{"compound": "clean W(110)", "system": "reaction Hf(OiPr)4 → C12H27HfO4* + H* (by C-H scission; Hf(OiPr)4 = tetraisopropoxohafnium) at a full inhibitor layer of butanethiol (bound by BuSH → C4H9* + S* + ½ H2; 2.7 per nm²), less one molecule per cell,, 1.48 nm² cell", "method": "r2SCAN+rVV10", "remark": "an unconfirmed saddle; the inhibitors move aside, over an unknown barrier", "Bader charge of the reacting W atom at the transition state [e]": 0.24, "Bader charge of the reacting C atom at the transition state [e]": -0.23, "Bader charge of the reacting H atom at the transition state [e]": -0.13}